- Cd3 O4 Zn1 (C2/m, monoclinic), (010) surface, film thickness 4.9 Å: DFT-PBEsol CBM depth below vacuum 4.96 eV